Q: What does r2SCAN give for rhombohedral LiAg$_2$InCl$_6$ [R3, rhombohedral]?
A: The m* of holes parallel to the (001) plane is 4.7 m₀ and the hole effective mass along [001] is 5.8 m₀.

Q: What does r2SCAN+U give for tetragonal K$_2$UWO$_6$ [I4/mmm, tetragonal]?
A: The m* of holes parallel to the (001) plane is 3.2 m₀.

Q: What does r2SCAN+rVV10 give for triclinic C$_{10}$H$_{18}$Cu$_3$N$_4$O$_{16}$P$_4$ [P$\bar{1}$, triclinic]?
A: The hole eff. mass (18° from [101]) is 5.6 m₀ and the hole effective mass at 5° from the b axis is 9.5 m₀.

Task: estimate the r2SCAN+rVV10 result for GeP2S6 [R3].
Answer: m* of holes parallel to the (001) plane 1.4 m₀ and hole effective mass along [001] 6.7 m₀

Task: estimate the r2SCAN+rVV10 result for KMgAlCl6 [P-31c].
Answer: m* of holes parallel to the (001) plane 5.1 m₀ and hole effective mass along [001] 12 m₀

Task: estimate the r2SCAN+rVV10 result for triclinic C$_{12}$H$_{23}$BrO$_3$ [P$\bar{1}$, triclinic].
Answer: hole eff. mass (24° from [110]) 13 m₀, hole eff. mass (25° from [1$\bar{1}$1]) 29 m₀ and hole eff. mass (13° from [1$\bar{1}$$\bar{1}$]) 44 m₀

Task: estimate the r2SCAN+U result for Sr3MnTiO7 [I4mm].
Answer: m* of holes parallel to the (001) plane 3.2 m₀ and hole effective mass along [001] 1.8 m₀

Q: What does r2SCAN+U+rVV10 give for NaMnBr3 [Ama2]?
A: The m$_h$* (∥ b) is 4.0 m₀, the hole effective mass along [001] is 5.9 m₀ and the m*$_h$,a is 9.6 m₀.